First-principles data

compound; space group; case; functional; remark; result
BaCu2GeSe4; No. 152; -; r2SCAN+rVV10 and r2SCAN; -; "maximum longitudinal piezoelectric coefficient e33* 0.04 C/m²; maximum longitudinal piezoelectric coefficient d33* 0.7 pC/N; largest shear component of the piezoelectric strain tensor 1.6 pC/N; unsigned hydrostatic piezo coefficient dh 0.0 pC/N; effective g33 along the optimum direction 6.9 mV m/N; highest thickness coupling coefficient k_t² 0.0 %"
Ge7Si25; No. 1; electrons; r2SCAN with spin–orbit coupling; The undoped crystal's own electrons and holes change the coefficient by 10 μV/K or more up to 10¹⁸ per cm³ at 600 K and up to 10¹⁹ at 900 K, and the second set's often at heavier doping and lower temperature too. Those values hang on the gap, and on giving electrons and holes the same relaxation time. r2SCAN usually makes a gap too narrow. HSE06 gives these bands a gap of 1.03 eV; "maximum power factor divided by relaxation time at 300 K 14 ×10¹⁰ W/(m K² s); maximum power factor divided by relaxation time at 600 K 33 ×10¹⁰ W/(m K² s); maximum power factor divided by relaxation time at 900 K 55 ×10¹⁰ W/(m K² s)"